Calculated properties

1. Ir4Cu3Ni (Fmm2): DFT-LDA (remark: doubtful: it includes the strain energy of another functional's geometry) IrNi–IrCu mixing energy (Pmmn endmembers as reference) 10.35 meV/atom